Crystal & Symmetry & Functional & Adsorption energy of C by RPBE [eV] \\
\hline
Nb$_{3}$Mo$_{3}$Al$_{2}$ (10-11) & R32, no. 155 & RPBE & 1.22 \\